When Ga₃RuMg₂ (space group R3̄m) (-2% biaxial strain in the (0001) plane) is calculated with HSE06, the electronic DOS in a window of about ±0.2 eV centered on the Fermi energy is 0.266 states/eV per atom, the energy difference ΔE with respect to the unstrained lattice is 7.757 meV/atom and the average in-plane stress (tensile positive) is -4.009 GPa.
When AlIn₃SbN₃ (space group Pmm2) is calculated with PBEsol (remark: doubtful), the electronic DOS in a window of about ±0.2 eV centered on the Fermi energy is 0.140 states/eV per atom.
We ran TM on MoV₄ (space group R3̄m) (at 4 GPa) (remark: doubtful: the cell isn't fully relaxed) and found that its electronic DOS in a window of about ±0.2 eV centered on the Fermi energy is 1.399 states/eV per atom.
We ran AM05 on Ga₃Co₂Fe (space group P4/mmm) and found that its electronic DOS in a window of about ±0.2 eV centered on the Fermi energy is 0.628 states/eV per atom, its spin polarization ratio near the Fermi energy is -29.24 % and its maximum spin magnetic moment on a single atom is 0.278 μ_B.
We ran PBEsol on CrB-type NbB (space group Cmcm) (+1.5% shear strain between [001] and [010]) and found that its electronic DOS in a window of about ±0.2 eV centered on the Fermi energy is 0.237 states/eV per atom, its mean magnitude of the group velocity on the Fermi surface is 6.007 10⁵ m/s, its energy difference ΔE with respect to the unstrained lattice is 1.598 meV/atom and its shear stress is 3.024 GPa.
When InBSb₂ (space group P4̄m2) is calculated with r2SCAN, the electronic DOS in a window of about ±0.2 eV centered on the Fermi energy is 0.075 states/eV per atom.
We ran PBEsol on MoPd6Zn (space group P4/mmm) and found that its electronic DOS in a window of about ±0.2 eV centered on the Fermi energy is 0.556 states/eV per atom, its VRH shear modulus G is 89.00 GPa, its E_Hill is 233.6 GPa, its C11 is 293.1 GPa, its C12 is 171.1 GPa and its C13 is 165.0 GPa.
We ran optB86b-vdW on ZnRh₂Mo (space group P4/mmm) and found that its electronic DOS in a window of about ±0.2 eV centered on the Fermi energy is 0.594 states/eV per atom and its mean magnitude of the group velocity on the Fermi surface is 5.564 10⁵ m/s.
We ran rVV10 on Nb₄N₂SnS (space group P6̄m2) (on the lattice of Nb4B2SnS) and found that its electronic DOS in a window of about ±0.2 eV centered on the Fermi energy is 0.833 states/eV per atom.
When Mg5TiSn2 (space group C222) (on the lattice of Mg5TiAl2) is calculated with r2SCAN, the electronic DOS in a window of about ±0.2 eV centered on the Fermi energy is 0.427 states/eV per atom, the spin polarization ratio near the Fermi energy is -1.93 % and the maximum spin magnetic moment on a single atom is 1.331 μ_B.
We ran HSE06 on HgAg₂SbTe₄ (space group I4̄2m) and found that its electronic DOS in a window of about ±0.2 eV centered on the Fermi energy is 0.362 states/eV per atom.
We ran HSE06 on Ag₃Pt (space group Pm3̄m) (at 2 GPa) (remark: doubtful) and found that its electronic DOS in a window of about ±0.2 eV centered on the Fermi energy is 0.222 states/eV per atom.